r2SCAN meta-GGA gives tricobalt nitride (space group P6322, No. 182) an electron occupation of the 3d subshell per cobalt atom of 7.7, a centroid of the occupied Co 3d PDOS (EF = 0) of -2.60 eV, an electron occupation of the 2p subshell per nitrogen atom of 4.3 and a centroid of the occupied N 2p PDOS (EF = 0) of -7.51 eV.
r2SCAN meta-GGA gives Zn4B6O12Te (space group I-43m, No. 217) an electron occupation of the 3d subshell per zinc atom of 10, a band center ε_3d − E_VBM of occupied Zn states of -4.68 eV, an electron occupation of the 2p subshell per boron atom of 1.1, a band center ε_2p − E_VBM of occupied B states of -6.39 eV, an electron occupation of the 2p subshell per oxygen atom of 5.0 and a band center ε_2p − E_VBM of occupied O states of -3.85 eV.
r²SCAN+rVV10 gives CuYBaSe3 (space group Cmcm, No. 63) an electron occupation of the 5p subshell per barium atom of 6.0, a band center ε_5p − E_VBM of occupied Ba states of -13.08 eV, an electron occupation of the 4d subshell per yttrium atom of 1.9, an electron occupation of the 3d subshell per copper atom of 9.8, a band center ε_3d − E_VBM of occupied Cu states of -1.85 eV and an electron occupation of the 4p subshell per selenium atom of 5.0.
r2SCAN meta-GGA predicts that AlBa3Ge3 (space group Imm2, No. 44) has an electron occupation of the 5p subshell per barium atom of 6.0, a centroid of the occupied Ba 5p PDOS (EF = 0) of -14.16 eV, an electron occupation of the 3p subshell per aluminum atom of 2.4, a centroid of the occupied Al 3p PDOS (EF = 0) of -3.26 eV, an electron occupation of the 4s subshell per germanium atom of 1.5 and a centroid of the occupied Ge 4s PDOS (EF = 0) of -8.51 eV.
r²SCAN+rVV10 gives CoY (space group R-3m, No. 166) an electron occupation of the 4d subshell per yttrium atom of 2.0, a centroid of the occupied Y 4d PDOS (EF = 0) of -1.82 eV, an electron occupation of the 3d subshell per cobalt atom of 7.8 and a centroid of the occupied Co 3d PDOS (EF = 0) of -2.60 eV.
r2SCAN meta-GGA gives Pt6Pd2LaCaB2 (space group P6/mmm, No. 191) an electron occupation of the 5d subshell per platinum atom of 8.9, a centroid of the occupied Pt 5d PDOS (EF = 0) of -3.79 eV, an electron occupation of the 2p subshell per boron atom of 2.4 and a centroid of the occupied B 2p PDOS (EF = 0) of -5.34 eV.
r2SCAN meta-GGA predicts that GaRhCoNb (space group F-43m, No. 216) has an electron occupation of the 4s subshell per gallium atom of 1.1, a centroid of the occupied Ga 4s PDOS (EF = 0) of -7.79 eV, an electron occupation of the 4p subshell per gallium atom of 2.5 and a centroid of the occupied Ga 4p PDOS (EF = 0) of -3.75 eV.
r²SCAN+rVV10 predicts that KMgInP2 (space group C2/m) has an electron occupation of the 3p subshell per potassium atom of 6.0, a band center ε_3p − E_VBM of occupied K states of -14.01 eV, an electron occupation of the 5s subshell per indium atom of 1.1, a band center ε_5s − E_VBM of occupied In states of -5.88 eV, an electron occupation of the 5p subshell per indium atom of 1.8 and an electron occupation of the 3p subshell per phosphorus atom of 4.4.
r2SCAN meta-GGA gives Sc6InAs2Se3 (space group C2/m) an electron occupation of the 3d subshell per scandium atom of 1.9, a centroid of the occupied Sc 3d PDOS (EF = 0) of -2.84 eV, an electron occupation of the 5s subshell per indium atom of 1.3, a centroid of the occupied In 5s PDOS (EF = 0) of -5.75 eV, an electron occupation of the 5p subshell per indium atom of 2.6 and a centroid of the occupied In 5p PDOS (EF = 0) of -1.60 eV.
r²SCAN+rVV10 predicts that BiPd5Se2 (space group I4/mmm, No. 139) has an electron occupation of the 4p subshell per selenium atom of 4.3 and a centroid of the occupied Se 4p PDOS (EF = 0) of -3.98 eV.
r2SCAN meta-GGA predicts that Mo2UNa2O10 (space group P212121, No. 19) has an electron occupation of the 2p subshell per oxygen atom of 4.7 and a band center ε_2p − E_VBM of occupied O states of -1.91 eV.
r2SCAN meta-GGA predicts that InPt8La3 (space group R3m, No. 160) has an electron occupation of the 5d subshell per lanthanum atom of 2.2, a centroid of the occupied La 5d PDOS (EF = 0) of -3.51 eV, an electron occupation of the 4f subshell per lanthanum atom of 0.2, a centroid of the occupied La 4f PDOS (EF = 0) of -2.54 eV, an electron occupation of the 5d subshell per platinum atom of 8.9 and a centroid of the occupied Pt 5d PDOS (EF = 0) of -3.50 eV.